Task: estimate the r2SCAN+rVV10 result for I4/mcm W5Si3(100) on Pmn21 AgCd2GaS4(100) (remark: this method failed a lab check: work of separation).
Answer: work of separation (WoS) 1.70 J/m²

Task: estimate the r2SCAN+rVV10 with HSE06 band edges result for the Fm-3m Au (111)/I-4 ZnAl$_2$Se$_4$ (001) contact (remark: this method failed a lab check: a barrier's change between two metals on one substrate).
Answer: Schottky barrier height for electrons 1.92 eV and Schottky barrier height for holes 1.31 eV

Task: estimate the r2SCAN with HSE06 band edges result for CoSi on a Si (001) substrate (remark: this method failed a lab check: a barrier's change on adding atoms).
Answer: Schottky barrier height for electrons 0.677 eV and Schottky barrier height for holes 0.442 eV
In the lab, CoSi on Si shows a Schottky barrier for electrons of 0.68 eV and a Schottky barrier for holes of 0.38 eV (p-type).

Q: What does r2SCAN+rVV10 with HSE06 band edges give for the F-43m InAs (110)/I-42d CuInS$_2$ (101) heterojunction?
A: The valence band offset (InAs relative to CuInS$_2$) is 0.319 eV and the conduction band offset (InAs relative to CuInS$_2$) is -0.579 eV.

Q: What does r2SCAN+rVV10 give for F-43m GaN (111)A on top of P6$_3$/mmc Al$_5$C$_3$N (0001)?
A: The work of separation (WoS) is 2.70 J/m², the shortest distance across the interface is 2.02 Å and the dipole potential step across the interface is -0.0139 eV.

Q: What does r2SCAN+rVV10 give for Ni (111) deposited on rutile-type SnO$_2$ (110) (remark: this method failed a lab check: a work of adhesion's change between two substrates)?
A: The interfacial cleavage energy is 1.86 J/m², the adhesion work (no more than twice the surface energy of the metal) is 1.86 J/m² and the equilibrium wetting angle θ$_{eq}$ is 104 degrees.

Q: What does a dielectric-dependent hybrid + SOC give for β-In0.25Ga1.75O3/β-Al0.25Ga1.75O3 on β-In0.25Ga1.75O3(−201) (remark: this method failed a lab check: barrier for holes)?
A: The valence band offset (β-In$_{0.25}$Ga$_{1.75}$O$_3$ relative to β-Al$_{0.25}$Ga$_{1.75}$O$_3$) is 0.0708 eV.

Q: What does r2SCAN+rVV10 give for P42/mnm Bi2MgO6(110) on F-43m GaAs(110)?
A: The work of separation (WoS) is 1.96 J/m², the shortest distance across the interface is 1.78 Å and the dipole potential step across the interface is 2.20 eV.